DFT results

* Er3O3SeCl [R-3m, #166]: r2SCAN+rVV10 formation energy -3.5 eV per atom
* Zr4Ru7Si2Sb2 [Cmm2, #35]: DFT-PBEsol formation energy -0.6 eV per atom
* Sr20O8(AsO3)5(AsO4)3 [P1]: HSEsol formation energy -2.5 eV per atom
* CsZnAmS3 [Cmcm, #63]: DFT-r2SCAN formation energy -1.6 eV per atom
* Cd2Hf5N4 [P63/mmc, #194]: DFT-r2SCAN formation energy -1.4 eV per atom
* Sn14RuTe13 [R-3, #148]: DFT-PBEsol formation energy -0.2 eV per atom
* Li5V12O30 [P2/m, #10]: DFT-r2SCAN formation energy -2.5 eV per atom
* Na2Si7As6 [C2/m, #12]: r2SCAN+rVV10 formation energy -0.2 eV per atom
* Cs8Sn7PoI8O48 [C2, #5]: r2SCANh formation energy -1.1 eV per atom
* Li3BiSn2O8 [P43212, #96]: DFT-r2SCAN formation energy -1.8 eV per atom
* Ag7Au2 [P-31m, #162]: DFT-r2SCAN formation energy 0.0 eV per atom
* ordered AcAs0.2P0.8 [P63/mmc, #194]: r2SCAN+rVV10 formation energy -1.7 eV per atom
* MgIn6Ti(BO3)8 [R-3]: DFT-r2SCAN formation energy -2.4 eV per atom
* Ni3Pt5 [Im-3m, #229]: DFT-r2SCAN formation energy 0.0 eV per atom
* BeCl2 [R3m, #160]: r2SCAN+rVV10 formation energy -1.5 eV per atom [experimental value: BeCl2 (α): formation enthalpy = -490.4 kJ/mol, or -1.694 eV/atom (298 K)]
* Cs5La6CuSe12 [P321, #150]: r2SCAN+rVV10 formation energy -2.0 eV per atom
* Ba3NTe [Cmcm, #63]: DFT-r2SCAN formation energy -1.1 eV per atom
* Ti5Nb3B8C4 [R-3m, #166], nonmagnetic calculation: DFT-r2SCAN formation energy -1.0 eV per atom
* TiTa4N5 [P-62m, #189]: DFT-r2SCAN formation energy -1.4 eV per atom
* RuPd7Si4 [P-43m, #215]: DFT-r2SCAN formation energy -0.6 eV per atom
* Zr2Si2SbSe [P4/nmm, #129]: DFT-r2SCAN formation energy -0.9 eV per atom
* Sr3SnO4(O2) [P21/c, #14]: DFT-r2SCAN formation energy -2.5 eV per atom
* Li4Mg2GeSe2 [P-3m1, #164]: r2SCANh formation energy -1.1 eV per atom
* InSn2(PO4)2F5 [P21/c, #14]: DFT-r2SCAN formation energy -2.4 eV per atom
* BaIr4Al4 [I4/mmm, #139]: r2SCAN+rVV10 formation energy -0.9 eV per atom
* AgAuSc2O4 [Pbcm, #57]: r2SCAN+rVV10 formation energy -2.5 eV per atom
* K2Sn(AsO4)2 [P-3]: DFT-r2SCAN formation energy -1.7 eV per atom
* AgIn5Hf2(BO3)8 [R-3, #148]: DFT-r2SCAN formation energy -2.5 eV per atom
* LiY4AlSi2 [I4/mcm, #140]: DFT-PBEsol formation energy -0.6 eV per atom
* BaSr4O5 [R-3m]: DFT-r2SCAN formation energy -2.9 eV per atom
* Cu2Cd2Zn5GeS10 [C2, #5]: r2SCAN+rVV10 formation energy -0.8 eV per atom
* rock-salt BaO [Fm-3m]: DFT-HSE06 formation energy -2.6 eV per atom [experimental value: formation enthalpy = -132.3 kcal/mol (298 K)]